Computed values

formula & symmetry & case & method & remark & result \\
\hline
Hf5Si4 & P41212 & - & DFT (r2SCAN) & - & root-mean-square displacement of Hf along one axis at 0 K 0.029 Å; root-mean-square displacement of Si along one axis at 0 K 0.046 Å \\
ZrSr$_6$O$_8$ & Fm$\bar{3}$m & valence-band holes & HSE06+SOC & - & Seebeck coefficient at 900 K and a carrier concentration of 1e+18 cm⁻³ 889 μV/K; Seebeck coefficient at 900 K and a carrier concentration of 1e+19 cm⁻³ 691 μV/K; Seebeck coefficient at 900 K and a carrier concentration of 1e+20 cm⁻³ 493 μV/K; Seebeck coefficient at 900 K and a carrier concentration of 1e+21 cm⁻³ 296 μV/K \\
YSbSe$_3$ & P2$_1$/m & - & HSE06+SOC & - & intrinsic conductivity per unit relaxation time (σ/τ) at T = 600 K 2.5e-05 ×10¹⁸ per Ω m s; intrinsic conductivity per unit relaxation time (σ/τ) at T = 900 K 0.0026 ×10¹⁸ per Ω m s \\
Hg$_3$SeS$_2$ & Cmc2$_1$ & electrons in the conduction band & r2SCAN+SOC & The undoped crystal's own electrons and holes change the coefficient by 10 μV/K or more up to 10¹⁸ per cm³ at 300 K, up to 10¹⁹ at 600 K and up to 10¹⁹ at 900 K, and the second set's often at heavier doping and lower temperature too. Those values hang on the gap, and on giving electrons and holes the same relaxation time. r2SCAN can close a real gap. HSE06 gives these bands a gap of 0.23 eV & Seebeck coefficient at room temperature and a carrier concentration of 1e+18 cm⁻³ -66 μV/K; Seebeck coefficient at room temperature and a carrier concentration of 1e+19 cm⁻³ -46 μV/K \\